Calculated properties

tetragonal (P42/nmc) ZrO2 with Si on 3.12% of the cation sites and uncompensated vacancies on 3.12% of the O sites, stress-free, one quasi-random Zr31SiO62 cell | r2SCAN+rVV10 | volume per cation site 33.23 Å³
layered hexagonal Al$_{0.75}$Sc$_{0.25}$N (layers constrained to be planar) co-doped with 4.17% Zn on the cation sublattice and 4.17% O on the anion sublattice, stress-free, one quasi-random Al34Sc12Zn2N46O2 cell | r2SCAN+rVV10 | volume per cation site 21.33 Å³ | c/a ratio 1.257
polar orthorhombic HfO$_2$ (S.G. 29, Pca21), 3.12% O site vacancies, uncompensated, stress-free, Hf32O62 cell, uniform polarization reversal with the polar and spacer layers swapping roles | r2SCAN+rVV10 (remark: another path to the same state is lower) | volume per cation site (at the transition state) 35.10 Å³ | calculated band gap (at the transition state) 1.7 eV
vacancy-compensated N-doped ZrO$_2$ (monoclinic, P21/c) with 3.12% N on anion sites and 1.56% vacancies on O sites, clamped to the polar phase's (111) plane at -2% biaxial strain, in its own lowest orientation, Zr32O61N2 cell | r2SCAN+rVV10 (remark: the monoclinic phase is strongly distorted) | volume per cation site 34.78 Å³ | mean in-plane stress (positive if tensile) -2.5 GPa
wurtzite-type Ga$_{0.75}$Sc$_{0.25}$N with lutetium substituted on 8.33% of the cation sites, stress-free, one quasi-random Ga32Sc12Lu4N48 cell | r2SCAN+rVV10 | volume per cation site 24.74 Å³ | c/a ratio 1.566 | mean internal parameter u 0.3880
cubic rocksalt (B1) GaN with calcium and germanium substituting 8.33% and 8.33% of the cations, respectively, stress-free, one quasi-random Ga40Ca4Ge4N48 cell | r2SCAN+rVV10 | volume per cation site 19.44 Å³
(La,Ti):Hf$_{0.5}$Zr$_{0.5}$O$_2$, tetragonal P42/nmc, 6.25% La plus 3.12% Ti cation-site substitution with compensating vacancies on 1.56% of O sites, stress-free, one quasi-random Zr15Hf14La2TiO63 cell | r2SCAN+rVV10 | volume per cation site 33.93 Å³
o-HfO$_2$ (Pca2₁, polar), (011) film at +2% biaxial strain, uniform polarization reversal with oxygen crossing the cation planes, through Pbcm | r2SCAN+rVV10 | volume per cation site (at the transition state) 32.84 Å³ | calculated band gap (at the transition state) 4.9 eV
polar orthorhombic (Pca21) Hf$_{0.5}$Zr$_{0.5}$O$_2$ with Ge on 6.25% of the cation sites, (001) film at +1% biaxial strain, one quasi-random Hf15Zr15Ge2O64 cell, uniform polarization reversal with the polar and spacer layers swapping roles | r2SCAN+rVV10 | volume per cation site (at the transition state) 34.19 Å³ | calculated band gap (at the transition state) 4.5 eV
tetragonal (P42/nmc) HfO$_2$ doped with 6.25 at.% Si (cation basis), stress-free, one quasi-random Hf30Si2O64 cell | r2SCAN+rVV10 (remark: the tetragonal cell is distorted, and is tetragonal only on average) | volume per cation site 32.87 Å³
wurtzite AlN doped with Hf (6.25% of cation sites), charge-compensated by cation vacancies (2.08% of cation sites), (0001) film at +1% biaxial strain, one quasi-random Al44Hf3N48 cell | r2SCAN+rVV10 | volume per cation site 21.58 Å³ | c/a ratio 1.565 | mean internal parameter u 0.3886 | mean in-plane stress (positive if tensile) 4.2 GPa
Al-substituted polar orthorhombic ZrO$_2$ with Al on 6.25% of cation sites and 1.56% of the O sites vacant to compensate it, (001) film at -3% biaxial strain, one quasi-random Zr30Al2O63 cell | r2SCAN+rVV10 | volume per cation site 32.22 Å³ | mean polar displacement of the anions from their fluorite sites 0.254 Å | mean in-plane stress (positive if tensile) -13.9 GPa
polar o-ZrO$_2$ co-doped on the cation sublattice with La (6.25%) and Ta (6.25%), stress-free, one quasi-random Zr28La2Ta2O64 cell | r2SCAN+rVV10 | volume per cation site 34.48 Å³ | mean polar displacement of the anions from their fluorite sites 0.282 Å
magnesium and zirconium co-doped GaN, hexagonal BN-like polymorph with planarity enforced, 12.5% and 12.5% of cation sites respectively, stress-free, one quasi-random Ga36Mg6Zr6N48 cell | r2SCAN+rVV10 | volume per cation site 23.14 Å³ | c/a ratio 1.366
wurtzite ZnO co-doped with Li (25% of cation sites) and Sc (25% of cation sites), stress-free, one quasi-random Zn24Li12Sc12O48 cell | r2SCAN+rVV10 | volume per cation site 23.19 Å³ | c/a ratio 1.364 | mean internal parameter u 0.4395
Mg-substituted polar orthorhombic Hf$_{0.5}$Zr$_{0.5}$O$_2$ with Mg on 3.12% of cation sites and 1.56% of the O sites vacant to compensate it, (001) film at -3% biaxial strain, one quasi-random Zr16Hf15MgO63 cell | r2SCAN+rVV10 | volume per cation site 32.17 Å³ | mean polar displacement of the anions from their fluorite sites 0.294 Å | mean in-plane stress (positive if tensile) -15.1 GPa